Simulation summary

At the r²SCAN with semicore states level, an O atom (bonded to 1 Ga and 2 Zn at 1.81 to 1.98 Å) in amorphous InGaZnO4 of low density (5.24 g/cm³) (defect-free, quenched sample 6) (remark: such values missed their lab check; a learned potential made the glass) shows a C_Q(¹⁷O) of 5.40 MHz.